Calculated properties

Sr2Au3ZnSn4 in P-4m2, no. 115 | r2SCAN | minimum gold–tin bond distance d_min: 2.68 Å | minimum zinc–tin bond distance d_min: 2.76 Å | minimum strontium–tin bond distance d_min: 3.51 Å
SrRh6Ga12 in R-3m, no. 166 | r2SCAN | minimum rhodium–gallium bond distance d_min: 2.48 Å | minimum strontium–gallium bond distance d_min: 3.30 Å
CsRbAl2Br8 in R-3, no. 148 | r2SCAN+rVV10 | minimum aluminum–bromine bond distance d_min: 2.30 Å | minimum rubidium–bromine bond distance d_min: 3.44 Å | minimum cesium–bromine bond distance d_min: 3.71 Å
Ag3(PO4)2 in P1, no. 1 | r2SCAN | minimum phosphorus–oxygen bond distance d_min: 1.49 Å | minimum silver–oxygen bond distance d_min: 2.10 Å
Sr4CoMn2O9 in P1, no. 1 | r2SCAN+U | minimum manganese–oxygen bond distance d_min: 1.83 Å | minimum cobalt–oxygen bond distance d_min: 2.11 Å | minimum strontium–oxygen bond distance d_min: 2.42 Å
Mg6CoIn2 in P-62m | r2SCAN | minimum magnesium–cobalt bond distance d_min: 2.64 Å | minimum magnesium–indium bond distance d_min: 3.07 Å
Pd5CuZn2 in Pbam | r2SCAN | minimum palladium–copper bond distance d_min: 2.52 Å | minimum palladium–zinc bond distance d_min: 2.59 Å
Y2Fe3Al9 in C2/c, no. 15 | r2SCAN | minimum iron–aluminum bond distance d_min: 2.50 Å | minimum yttrium–aluminum bond distance d_min: 3.01 Å
Hf3SnCN in P-3m1 | r2SCAN | minimum hafnium–carbon bond distance d_min: 2.23 Å | minimum hafnium–nitrogen bond distance d_min: 2.26 Å | minimum hafnium–tin bond distance d_min: 3.03 Å
Na3Pu2F8 in Cmmm, no. 65 | r2SCAN+U | minimum sodium–fluorine bond distance d_min: 2.29 Å | minimum plutonium–fluorine bond distance d_min: 2.38 Å
Y2Pd2Sn in P4/mbm, no. 127 | r2SCAN | nearest-neighbour spacing d(Pd–Pd): 2.75 Å | minimum yttrium–palladium bond distance d_min: 2.84 Å | minimum palladium–tin bond distance d_min: 3.02 Å
Na4ScNp3N8 in C2/m | r2SCAN | minimum neptunium–nitrogen bond distance d_min: 2.05 Å | minimum scandium–nitrogen bond distance d_min: 2.24 Å | minimum sodium–nitrogen bond distance d_min: 2.54 Å
Y12Cu6Bi in Im-3, no. 204 | r2SCAN | nearest-neighbour spacing d(Cu–Cu): 2.41 Å | minimum yttrium–copper bond distance d_min: 2.70 Å | minimum yttrium–bismuth bond distance d_min: 3.57 Å
La2MgAg3Al4 in P-4m2, no. 115 | r2SCAN | minimum silver–aluminum bond distance d_min: 2.55 Å | minimum magnesium–aluminum bond distance d_min: 2.75 Å | minimum lanthanum–aluminum bond distance d_min: 3.37 Å
FrK2TaPo4 in I-42m | r2SCAN+rVV10 | minimum tantalum–polonium bond distance d_min: 2.71 Å | minimum potassium–polonium bond distance d_min: 3.53 Å | minimum francium–polonium bond distance d_min: 3.85 Å
PtAlSn in F-43m, no. 216 | r2SCAN | minimum platinum–aluminum bond distance d_min: 2.67 Å | minimum platinum–tin bond distance d_min: 2.67 Å